DFT results

In-Ga-Zn oxide (amorphous, 1:1:2 metal atomic ratio), O atom (bonded to 1 Ga and 2 Zn; 2.41 Å from the defect) at interstitial H (charge -1; as H on metal; nearest metals Ga at 1.7 Å, Zn at 1.8 Å, Zn at 2.3 Å, Ga at 2.4 Å and Ga at 3.5 Å) by LAK on r²SCAN geometries (remark: such values missed their lab check; a learned potential made the glass; usually not the lowest form at this charge) → oxygen-17 quadrupolar coupling C_Q 3.17 MHz